Calculated properties

When Sc$_5$Tl$_6$ in No. 71 is calculated with DFT-r2SCAN, the V/N is 24.4 Å³/atom. We ran r2SCAN+rVV10 on TlHgI in P4/nmm and found that its V/N is 34.6 Å³/atom. We ran DFT-r2SCAN on Cu2ZrTeS2 in C2/m and found that its electron DOS effective mass is 0.80 m0, its effective conduction band density of states (300 K) is 1.8e+19 cm⁻³, its energy separation between the two lowest conduction bands is 0.49 eV, its hole effective mass is 0.60 m0, its valence-band density-of-states effective mass is 1.4 m0 and its effective valence band density of states (300 K) is 4.1e+19 cm⁻³. When MoNi$_4$Ru in No. 63 is calculated with DFT-r2SCAN, the mean Bader atomic volume of molybdenum is 12.8 Å³, the mean Bader atomic volume of nickel is 10.8 Å³ and the mean Bader atomic volume of ruthenium is 14.3 Å³. When MnGaSi in No. 139 is calculated with DFT-r2SCAN, the spectral reflectance R(λ) at 450 nm is 43 %, the spectral reflectance R(λ) at 550 nm is 42 %, the spectral reflectance R(λ) at 633 nm is 37 % and the spectral reflectance R(λ) at 650 nm is 37 %. We ran r2SCAN+U on NiFe$_2$V$_3$(PO$_4$)$_6$ in No. 1 and found that its principal EFG component V$_{zz}$ at the Ni site is 1.20 ×10²¹ V/m², its asymmetry parameter of the electric field gradient at Ni is 0.49, its magnitude of C$_Q$(Ni) is 4.70 MHz and its highest zero-field quadrupole resonance frequency of the Ni nuclei is 2.44 MHz. We ran DFT-r2SCAN on Fe$_2$VSe$_4$ in No. 12 and found that its mean Bader atomic volume of iron is 11.6 Å³, its mean Bader atomic volume of vanadium is 10.7 Å³ and its mean Bader atomic volume of selenium is 27.5 Å³. We ran DFT-r2SCAN on Th$_2$OsSi$_3$ in No. 69 and found that its N(E$_F$) with SOC is 0.53 per eV per atom. We ran DFT-r2SCAN on SrZn$_4$Si$_2$ in No. 65 and found that its V/N is 17.7 Å³/atom. When Sc$_3$O$_4$I in No. 63 is calculated with DFT-r2SCAN, the ΔE$_f$ is -3.39 eV atom⁻¹. When Nb$_2$CuIn in No. 123 is calculated with DFT-r2SCAN, the ΔE$_f$ is -0.01 eV atom⁻¹. When MnIn2AlS6 in C2/c is calculated with DFT-HSE06, the calculated electronic band gap is 1.21 eV.